Calculated properties

## O4 Sn1 Zr1 (I-4m2)
DFT (r2SCAN) results
Bader partial charge averaged over Zr sites: 2.69 e
Bader partial charge averaged over Sn sites: 2.62 e
Bader partial charge averaged over O sites: -1.33 e

## CaGe(PO4)2 (C2/m)
DFT (r2SCAN) results
Bader partial charge averaged over Ca sites: 1.70 e
Bader partial charge averaged over Ge sites: 2.69 e
Bader partial charge averaged over P sites: 3.89 e
Bader partial charge averaged over O sites: -1.52 e

## Ca2 I2 Po1 (P-3m1)
r2SCAN+rVV10 results
Bader partial charge averaged over Ca sites: 1.49 e
Bader partial charge averaged over Po sites: -1.44 e
Bader partial charge averaged over I sites: -0.77 e

## F6 Fe1 Sn2 (P2₁/c)
r2SCAN+U results
Bader partial charge averaged over Fe sites: 1.59 e
Bader partial charge averaged over Sn sites: 1.59 e
Bader partial charge averaged over F sites: -0.79 e